Computed values

When the gas-phase reaction Al(N(CH3)2)3 → Al(N(CH3)2) + CH3N(CH3)N(CH3)CH3 is calculated with rev-vdW-DF2//PBE0-D3(BJ) (remark: not checked against measurements), the ΔH$_r$(T = 298 K) is 326.3 kJ/mol.
When the gas-phase reaction cyclo[CH(SiI3)CHCHCHCH] → cyclo[C(SiI2)CHCHCHCH] + HI is calculated with CCSD(T)//PBE0-D3(BJ) (remark: not checked against measurements), the ΔH$_r$(T = 298 K) is 262.0 kJ/mol.